DFT results

Calculations on the gas-phase ligand-exchange reaction Zr(N(CH₃)₂)4 + AlH₃ → ZrH(N(CH₃)₂)3 + AlH₂(N(CH₃)₂) with ωB97X-D3(BJ) yield a Zr–H internuclear separation for the new bond in the first-listed product of 1.90 Å, a Mayer bond order (MBO) of the newly formed Zr–H bond in the first product of 0.96, a Zr Hirshfeld charge (first product) of 0.57 e, a r(Al–N) for the bond formed in the second product of 1.77 Å, a Mayer's bond order for the new aluminum-nitrogen bond in the second-listed product of 1.20 and a Hirshfeld charge at the Al center of the second product of 0.49 e.